Simulation summary

Compound  Symmetry  Case  Theory  Remark  Principal ⁶⁷Zn hyperfine value (smallest in size) [MHz]  Principal ⁶⁷Zn hyperfine value (middle in size) [MHz]  Principal ⁶⁷Zn hyperfine value (largest in size) [MHz]
wurtzite ZnO  P63mc  N on O's site, charge +1, spin 1, about C1 symmetry, nucleus: Zn with 3 O at 1.92 Å and 1 N at 2.19 Å, 2.19 Å from the atom with the most spin, mean of 2 alike  HSE06  this charge is never the stable one; the isotropic part lacks core polarization  -16.3  -28.9  -29.4